DFT results

the aqueous cleavage of the Ga-P bond of Ga(OH)2(H2O)-PH2 (a cluster model of GaP) by OH⁻ (1 further explicit water, etchant at 1 mol/L, hydrolysis) was studied in LC-ωPBE-D3(BJ)/SMD//B3LYP-D4 (remark: this method missed its lab check; includes the metal's uptake of water; the metal may hold too few waters; with so few waters the separated reactants lie too high, so the etchant seems too reactive), where its Gibbs energy change ΔG for forming the prereaction complex from the separated reactants at 25 °C equals -73.2 kJ mol⁻¹, its ΔG(TS1) vs. separated reactants (Ga-O forms, Ga-P breaks, 25 °C) equals 34.2 kJ mol⁻¹, its Gibbs energy of the intermediate relative to the separated reactants (with the bond broken and no new group other than water on the metal, 25 °C) equals 6.5 kJ/mol and its relative Gibbs energy of the post-reaction complex (25 °C, separated reactants as zero) equals -88.0 kJ mol⁻¹.
Within r²SCAN+rVV10//rev-vdW-DF2, solid Co2Sn2(Me)6(C2)(CO)6 (C2 has SMILES [C-]#[C-]) (molecular crystal in the P-1 structure, primitive cell of 2 formula units) (remark: the same calculation in rev-vdW-DF2 missed its lab check on differences between like compounds) is found to have a static sublimation energy without vibrational contributions of 136.0 kJ mol⁻¹ and a sublimation enthalpy at 298 K, estimated as the static lattice energy magnitude minus 2RT of 131.0 kJ mol⁻¹.
the fcc Ir(111) / Mo-terminated A15 Mo3Si(001) junction (stacking from bottom to top, 15:4 coincidence cell, strain ≤ 1.1%, close-packed rows rotated by 14° from one crystal to the next) was studied in LAK + Landauer transport (remark: the same calculation in r2SCAN missed its lab check on sharp joins of pure metals; an idealized interface; may not be converged), where its specific resistance equals 1.49 fΩ m², its mean reflection coefficient for electrons arriving from the bottom Ir layer equals 77.4 %, its R̄ for electrons incident from the upper Mo3Si equals 48.4 % and its Landauer G/A equals 0.4222 ×10¹⁵ S/m².
The reaction [S]* + Mo(CO)6 → [S]Mo(CO)5* + CO at a full inhibitor layer of hexanethiol (bound by HexSH → C6H13* + S* + ½ H2; 2.6 per nm²) on bare Mo(110) surface (1.54 nm² supercell, gas pressure 10 Pa) was studied in transition-state theory on optB88-vdW//r²SCAN+rVV10 (remark: not checked against measurements; an unconfirmed saddle; with estimated vibrations), where its log10(k/s⁻¹) from the adsorbed state at 250 °C equals 1.6.